crystal & system & theory & remark & result \\
\hline
amorphous In-Ga-Zn-O (In:Ga:Zn = 1:1:4) & Ga atom (bonded to 4 O; 3.23 Å from the defect) at interstitial H (charge -1; as a hydroxyl; nearest metals Zn at 2.5 Å, Zn at 2.5 Å, Zn at 2.5 Å, Zn at 2.8 Å and Ga at 3.2 Å) & LAK on r2SCAN geometries & such values missed their lab check; a learned potential made the glass; it may ionize in a larger cell; metals trap two of the electrons, and in HSE06 such forms are almost never as stable as charge +1 & quadrupole coupling C_Q of ⁷¹Ga 6.9 MHz \\
amorphous In-Ga-Zn oxide (In:Ga:Zn = 1:4:1) & Ga atom (bonded to 4 O; 3.75 Å from the defect) at an O vacancy (charge +2; the missing O was bonded to 2 Ga and 1 Zn; nearest metals Ga at 2.3 Å, Zn at 2.4 Å, Ga at 2.6 Å, Ga at 3.5 Å and Ga at 3.6 Å) & r2SCAN meta-GGA & such values missed their lab check; a learned potential made the glass & quadrupole coupling C_Q of ⁷¹Ga 11.3 MHz; field-gradient asymmetry η 0.52 \\
am-Ga₂O₃ & Ga atom (bonded to 5 O at 1.90 to 2.03 Å), defect-free, quenched sample 6 & r2SCAN with semicore states & such values missed their lab check; a learned potential made the glass & quadrupole coupling C_Q of ⁷¹Ga 17.1 MHz \\
amorphous Ga-Zn-O with Ga:Zn = 1:1 & Ga atom (bonded to 4 O; 3.55 Å from the defect) at an O vacancy (charge +2; the missing O was bonded to 2 Ga and 1 Zn; nearest metals Zn at 2.0 Å, Ga at 2.2 Å, Ga at 2.9 Å, Zn at 3.3 Å and Ga at 3.5 Å) & HSE06 on r2SCAN geometries & such values missed their lab check; a learned potential made the glass & quadrupole coupling C_Q of ⁷¹Ga -18.4 MHz \\
amorphous In-Ga oxide (In:Ga = 1:1) & Ga atom (bonded to 4 O; 3.49 Å from the defect) at an O vacancy (charge +2; the missing O was bonded to 3 In and 1 Ga; nearest metals In at 2.0 Å, In at 2.1 Å, Ga at 2.3 Å, In at 2.5 Å and Ga at 3.3 Å) & LAK on r2SCAN geometries & such values missed their lab check; a learned potential made the glass & quadrupole coupling C_Q of ⁷¹Ga -17.8 MHz \\
amorphous In-Ga oxide (In:Ga = 1:2) & Ga atom (bonded to 4 O at 1.80 to 1.87 Å), defect-free, quenched sample 7 & r2SCAN with semicore states & such values missed their lab check; a learned potential made the glass; the sign means little, as η is near 1 & quadrupole coupling C_Q of ⁷¹Ga 13.0 MHz \\
amorphous Ga-Zn-O with Ga:Zn = 2:1 & Ga atom (bonded to 4 O; 3.44 Å from the defect) at an O vacancy with one H 3.6 Å away (charge -1; as H on metal; the missing O was bonded to 2 Ga and 1 Zn; the metals nearest to the vacant site are Ga at 1.5 Å, Ga at 1.6 Å, Zn at 2.1 Å, Ga at 3.2 Å and Ga at 3.2 Å) & r2SCAN meta-GGA & such values missed their lab check; a learned potential made the glass; metals trap two of the electrons; includes a lasting rearrangement of the glass & quadrupole coupling C_Q of ⁷¹Ga -17.8 MHz; field-gradient asymmetry η 0.22 \\
amorphous Ga-Zn-O with Ga:Zn = 5:1 & Ga atom (bonded to 5 O; to 4 O without the defect; 3.50 Å from the defect) at an O vacancy holding two H (charge 0; as two H on metals; the missing O was bonded to 3 Ga; nearest metals Ga at 1.7 Å, Ga at 1.9 Å, Ga at 2.1 Å, Zn at 2.9 Å and Ga at 3.0 Å) & r2SCAN meta-GGA & such values missed their lab check; a learned potential made the glass & quadrupole coupling C_Q of ⁷¹Ga 18.5 MHz; field-gradient asymmetry η 0.69 \\
amorphous In-Ga-Zn oxide (In:Ga:Zn = 1:3:2) & Ga atom (bonded to 5 O; 3.57 Å from the defect) at an O vacancy (charge +2; the missing O was bonded to 3 Ga and 1 Zn; nearest metals Ga at 2.1 Å, Ga at 2.3 Å, Ga at 2.3 Å, Zn at 2.4 Å and Ga at 3.0 Å) & r2SCAN meta-GGA & such values missed their lab check; a learned potential made the glass & quadrupole coupling C_Q of ⁷¹Ga -5.3 MHz; field-gradient asymmetry η 0.76 \\
amorphous In-Ga-Zn-O (In:Ga:Zn = 1:2:1) & Ga atom (bonded to 4 O; 3.07 Å from the defect) at an O vacancy (charge 0; the missing O was bonded to 1 In and 2 Ga; nearest metals Ga at 1.6 Å, Ga at 1.6 Å, In at 2.9 Å, Ga at 3.1 Å and Zn at 3.1 Å) & LAK on r2SCAN geometries & such values missed their lab check; a learned potential made the glass & quadrupole coupling C_Q of ⁷¹Ga 17.0 MHz \\
amorphous Ga-Zn-O with Ga:Zn = 1:5 & Ga atom (bonded to 4 O; 2.53 Å from the defect) at interstitial H (charge +1; as a hydroxyl; nearest metals Zn at 2.5 Å, Ga at 2.5 Å, Zn at 2.5 Å, Zn at 2.6 Å and Zn at 2.7 Å) & r2SCAN meta-GGA & such values missed their lab check; a learned potential made the glass & quadrupole coupling C_Q of ⁷¹Ga 26.7 MHz; field-gradient asymmetry η 0.64 \\
amorphous In-Ga-O with In:Ga = 3:1 & Ga atom (bonded to 6 O; 3.34 Å from the defect) at an O vacancy holding one H (charge +1; as H on metal; the missing O was bonded to 4 In; nearest metals In at 2.2 Å, In at 2.4 Å, In at 2.6 Å, In at 2.7 Å and Ga at 2.9 Å) & HSE06 on r2SCAN geometries & such values missed their lab check; a learned potential made the glass & quadrupole coupling C_Q of ⁷¹Ga 19.6 MHz \\
amorphous In-Ga oxide (In:Ga = 1:5) & Ga atom (bonded to 5 O; 3.74 Å from the defect) at interstitial H (charge -1; as a hydroxyl; nearest metals Ga at 2.6 Å, In at 2.7 Å, Ga at 2.8 Å, Ga at 2.9 Å and Ga at 3.2 Å) & LAK on r2SCAN geometries & such values missed their lab check; a learned potential made the glass; metals trap two of the electrons, and in HSE06 such forms are almost never as stable as charge +1; includes a lasting rearrangement of the glass & quadrupole coupling C_Q of ⁷¹Ga 15.7 MHz \\
amorphous In-Ga-Zn-O (In:Ga:Zn = 5:1:3) & Ga atom (bonded to 4 O; 3.26 Å from the defect) at an O vacancy holding one H (charge +1; as H on metal; the missing O was bonded to 2 In and 2 Zn; nearest metals Zn at 1.9 Å, Zn at 2.0 Å, In at 2.2 Å, In at 2.4 Å and Ga at 3.3 Å) & LAK on r2SCAN geometries & such values missed their lab check; a learned potential made the glass; the sign means little, as η is near 1 & quadrupole coupling C_Q of ⁷¹Ga 21.4 MHz \\
amorphous Ga-Zn-O with Ga:Zn = 1:2 & Ga atom (bonded to 4 O; 3.76 Å from the defect) at interstitial H (charge -1; as a hydroxyl; nearest metals Zn at 2.4 Å, Zn at 2.4 Å, Zn at 2.7 Å, Zn at 2.9 Å and Ga at 3.3 Å) & r2SCAN meta-GGA & such values missed their lab check; a learned potential made the glass; metals trap two of the electrons, and in HSE06 such forms are almost never as stable as charge +1; includes a lasting rearrangement of the glass & quadrupole coupling C_Q of ⁷¹Ga 9.3 MHz; field-gradient asymmetry η 0.20 \\
amorphous In-Ga-Zn-O (In:Ga:Zn = 5:1:6) & Ga atom (bonded to 5 O; 2.82 Å from the defect) at an O vacancy with one H 2.7 Å away (charge -1; as H on metal; the missing O was bonded to 2 In and 2 Zn; the metals nearest to the vacant site are In at 1.7 Å, Zn at 1.9 Å, In at 2.0 Å, Zn at 2.7 Å and Ga at 3.6 Å) & HSE06 on r2SCAN geometries & such values missed their lab check; a learned potential made the glass; it may ionize in a larger cell; metals trap two of the electrons, and in HSE06 such forms are almost never as stable as charge +1 & quadrupole coupling C_Q of ⁷¹Ga 11.1 MHz \\
amorphous In-Ga-Zn-O (In:Ga:Zn = 2:1:3) & Ga atom (bonded to 4 O at 1.84 to 1.91 Å), defect-free, quenched sample 3 & r2SCAN with semicore states & such values missed their lab check; a learned potential made the glass & quadrupole coupling C_Q of ⁷¹Ga 14.7 MHz \\
amorphous phase of InGaZnO₄ (3 K/ps quench) & Ga atom (bonded to 4 O; 3.19 Å from the defect) at an O vacancy holding one H (charge -1; as H on metal; the missing O was bonded to 1 In, 1 Ga and 1 Zn; nearest metals Ga at 1.6 Å, In at 1.9 Å, Zn at 1.9 Å, Ga at 3.2 Å and In at 3.5 Å) & r2SCAN meta-GGA & such values missed their lab check; a learned potential made the glass; metals trap two of the electrons, and in HSE06 such forms are almost never as stable as charge +1; includes a lasting rearrangement of the glass & quadrupole coupling C_Q of ⁷¹Ga 15.9 MHz; field-gradient asymmetry η 0.42 \\
amorphous In-Ga-Zn oxide (In:Ga:Zn = 3:2:1) & Ga atom (bonded to 4 O; 3.09 Å from the defect) at an O vacancy holding two H (charge 0; as two H on metals; the missing O was bonded to 1 In, 1 Ga and 1 Zn; nearest metals Ga at 1.8 Å, Zn at 1.9 Å, In at 2.2 Å, Ga at 3.2 Å and Ga at 3.5 Å) & r2SCAN meta-GGA & such values missed their lab check; a learned potential made the glass & quadrupole coupling C_Q of ⁷¹Ga -18.0 MHz; field-gradient asymmetry η 0.46 \\
amorphous In-Ga-Zn-O (In:Ga:Zn = 2:3:1) & Ga atom (bonded to 4 O; 3.37 Å from the defect) at interstitial H (charge +1; as a hydroxyl; nearest metals Ga at 2.6 Å, Zn at 2.6 Å, In at 2.7 Å, In at 2.7 Å and In at 2.7 Å) & HSE06 on r2SCAN geometries & such values missed their lab check; a learned potential made the glass; the structure isn't a minimum in HSE06; includes a lasting rearrangement of the glass & quadrupole coupling C_Q of ⁷¹Ga -8.5 MHz \\